Computed values

Compound	Symmetry	Functional	Computed band-gap energy [eV]	experiment
Ca2LaSbO6	P21/c, monoclinic	DFT (r2SCAN)	4.29	-
half-Heusler LuPdSb	F-43m	hybrid DFT (HSE06)	0.38	-
Pt3Cd	Cmmm, orthorhombic	DFT (r2SCAN)	0.00	-
Pa2Ru3Si	R-3m, rhombohedral	DFT (PBEsol)	0.00	-
NaSr2Pd3Zn2	Cmcm, orthorhombic	DFT (r2SCAN)	0.00	-
cesium hexafluoroantimonate	R-3, rhombohedral	PBE0	8.66	-
Li2BeP4O12	P-421c	hybrid DFT (HSE06)	7.89	-
LaAgCdSb2	P3m1, trigonal	hybrid DFT (HSE06)	0.50	-
BaP2N4	P-62m, hexagonal	DFT (r2SCAN)	4.60	-
α-tin monosulfide	Pnma, orthorhombic	GW (G₀W₀@r²SCAN)	1.57	band gap = 1.1 eV (herzenbergite, indirect)
gallium telluride	R3m, rhombohedral	r²SCAN+D3	0.66	GaTe (C2/m): band gap = 1.69 eV (298 K)
Na2LuSbTe4	P2/m, monoclinic	hybrid DFT (HSE06)	1.40	-
Ba2Mn3AsP3	Imm2, orthorhombic	DFT (r2SCAN)	0.19	-
Li2BO2F	Pmc21, orthorhombic	hybrid DFT (HSE06)	7.32	-
lead indium tantalate	Fm-3m, cubic	hybrid DFT (HSE06)	3.74	-
YTeI	Pmmn, orthorhombic	hybrid DFT (HSE06)	1.96	-
MnAuF5	P-1, triclinic	r²SCAN+U	0.00	-
P2O2F4	P1, triclinic	hybrid DFT (HSE06)	6.70	-
RbSrAlF6	I-4, tetragonal	hybrid DFT (HSE06)	9.11	-
NbTcB	Cmcm	DFT (r2SCAN)	0.00	-
BeGa3AsTe4	P1, triclinic	DFT (r2SCAN)	1.47	-
potassium tetrafluoroargentate(II)	Cmce, orthorhombic	DFT (PBE)	0.00	-
Tl2TeCl6	P21/c, monoclinic	DFT (PBE)	2.93	-
RbLuF4	P-3m1, trigonal	hybrid DFT (HSE06)	8.77	-